DFT results

r²SCAN run on Heusler MnCo2Sn, As_Co, 1 out of 16 finished: substitution energy = 1.55 eV
r2SCAN0 run on 15R-zinc sulphide (space group #160), Sb_Zn (site 2 of 5), 5% Sb-doped (remark: doubtful: the run may have ended in a false, metastable or unconverged electronic or spin state) finished: computed widest gap near the Fermi level = 1.551 eV, computed gap between filled and empty levels = 0.000 eV; vs experimental value: undoped ZnS (phase not stated): band gap = 3.7 eV (0 K)
rMS-RPBEl run on TlCdSb (space group #62) finished: density of states within about 0.4 eV of the Fermi level = 0.151 states/eV per atom
HSE run on AgBiSF2 (space group #63) finished: volume = 20.3 Å³/atom
BEEF-vdW run on Sc3RhGaAl2Sn2, (010)-oriented film, ~12 Å thick ({10-10} of the parent hexagonal lattice), outermost Sc replaced by Mg finished: work function = 4.09 eV
GW (G0W0 from r2SCAN) run on MgHg2Se3(010) surface (space group #44), film thickness 12.9 Å finished: computed smallest direct gap = 2.005 eV
GGA-PBEsol run on PbGe2F6(010) surface (space group #12), film thickness 6.9 Å (remark: doubtful: the cells may differ in a second way, such as a distortion that only some of them made, so their differences needn't come from the stated change) finished: surface energy = 0.00 J/m2
LDA run on Fe4PtNi (space group #47) finished: computed band gap = 0.00 eV
optB88-vdW run on Sn4PtS8Se2 (space group #8), 2D sheet, layer count 1 finished: formation energy = -0.36 eV/atom
HISS+SOC run on Li2BaGeO4(100) surface (space group #121), film thickness 8.1 Å finished: ionization energy = 7.59 eV
HSE run on Ni3Sn2Sb (space group Cmcm) finished: computed band gap = 0.00 eV
vdW-DF2 run on digallium pentatelluride (Ga2Te5) (space group #87), Mo_Ga, 1 out of 8 finished: net spin moment of the cell = 0.992 μB, largest spin moment on one atom = 0.700 μB
GGA-PBEsol run on YSc2InN4 (space group #12) finished: mean distance from Sc to its 6 nearest neighbours = 2.259 Å
HISS+SOC run on Ga4P3Sb (space group Cm), (010) surface, 4.0 Å film (remark: doubtful: it includes the strain energy of another functional's geometry) finished: surface energy = 0.59 J/m2
SevenNet-0 (machine-learned potential) run on Rb2RuCl5Br (space group #107) finished: volume = 30.1 Å³/atom
r²SCAN run on chi-Fe5C2(001) surface, film thickness 9.7 Å finished: net magnetic moment = 1.68 μB/atom